| crystal | system | functional | mean Bader charge of Eu [e] | mean Bader charge of Zr [e] | mean Bader charge of O [e] |
|---|---|---|---|---|---|
| Eu-doped monoclinic ZrO2 (P21/c) with Eu on 6.25% of cation sites and charge-compensating vacancies on 1.56% of O sites | zero stress, one Zr30Eu2O63 special quasirandom structure (SQS) | r2SCAN+rVV10 | 2.21 | 2.68 | -1.35 |